Computed values

HSE06+BSE gives rhombohedral strontium stannate [R-3] a binding energy of the first direct exciton of 0.633 eV and a RI at 589 nm (incl. excitons) of 1.943.